DFT results

| Crystal | Symmetry | Case | Functional | Remark | Substitutional energy [eV] |
|---|---|---|---|---|---|
| Ca2Al2O5 | Ima2 | Ag substituting for Ca, 1 in 8 | PBEsol+D3(BJ) | doubtful: it includes the strain energy of another functional's geometry | 7.37 |